First-principles data

When Nb8W (space group I4/mmm) is calculated with DFT (r2SCAN), the DOS at E_F with SOC is 1.25 per eV per atom and the cohesive energy per atom with spin-orbit coupling (SOC) is 6.49 eV/atom.

When Ta4BTe4 (space group Pbam) is calculated with r2SCAN+rVV10, the DOS at E_F with SOC is 0.40 per eV per atom.

We ran DFT (r2SCAN) on Fe1 Hf3 Pd12 (space group P4/mmm) and found that its DOS at E_F with SOC is 0.10 per eV per atom.

We ran DFT (r2SCAN) on Na1 Sn5 (space group P-421m) and found that its DOS at E_F with SOC is 0.16 per eV per atom.

When Cu2Sb2S5 (space group C2/m) is calculated with r2SCAN+rVV10, the DOS at E_F with SOC is 0.56 per eV per atom.

When Ca1 Sb3 Ti1 (space group Pbcm) is calculated with r2SCAN+rVV10, the DOS at E_F with SOC is 0.62 per eV per atom.

When Ag1 Au2 Sr3 (space group Cmmm) is calculated with DFT (r2SCAN), the DOS at E_F with SOC is 0.69 per eV per atom.

We ran DFT (r2SCAN) on Hf4 In1 Sc1 (space group Cmmm) and found that its DOS at E_F with SOC is 0.86 per eV per atom.

We ran r2SCAN+rVV10 on Y4GeSb2Se (space group P2/m) and found that its DOS at E_F with SOC is 0.13 per eV per atom.

We ran DFT (r2SCAN) on Ti2 W7 (space group P-3m1) and found that its DOS at E_F with SOC is 0.71 per eV per atom and its cohesive energy per atom with spin-orbit coupling (SOC) is 7.00 eV/atom.

We ran DFT (r2SCAN) on Bi1 Np1 O8 Tl2 (space group Cmmm) and found that its DOS at E_F with SOC is 0.11 per eV per atom.

We ran DFT (r2SCAN) on Ga3 Pt2 Rh1 Sc3 (space group P-62m) and found that its DOS at E_F with SOC is 0.64 per eV per atom.

When thallium purple bronze TlMo6O17 is calculated with r2SCAN+U, the DOS at E_F with SOC is 0.04 per eV per atom.

When Ca2 Ga3 Mg1 Pt2 (space group Cm) is calculated with DFT (r2SCAN), the DOS at E_F with SOC is 0.41 per eV per atom.

We ran DFT (r2SCAN) on Au5Zn (space group P4/mmm) and found that its DOS at E_F with SOC is 0.27 per eV per atom.

We ran DFT (r2SCAN) on Pd2 Sn4 Y1 (space group Pnma) and found that its DOS at E_F with SOC is 0.35 per eV per atom.